PET-OMAD-S (machine-learned potential) gives RhPtAg (P4/nmm) a G_H of 82.92 GPa, a VRH Young's modulus of 218.5 GPa, an elastic modulus C11 of 369.2 GPa, an elastic modulus C12 of 106.0 GPa, an elastic modulus C13 of 149.0 GPa and an elastic modulus C33 of 261.5 GPa. DFT-PBEsol predicts that RbF2 (I4/mmm) has a G_H of 11.69 GPa, a VRH Young's modulus of 29.81 GPa, an elastic modulus C11 of 36.71 GPa, an elastic modulus C12 of 17.76 GPa, an elastic modulus C13 of 9.77 GPa and an elastic modulus C33 of 50.50 GPa.